GFN1-xTB (tight binding) predicts that brookite TiO$_2$ (-1.2% equibiaxial strain in (001)) has an energy relative to the unstrained cell of 2.394 meV/atom and a mean in-plane stress, positive in tension of -3.380 GPa. LDA gives Ta2Nb3P5 (R-3m) a calculated band gap of 0.0 eV.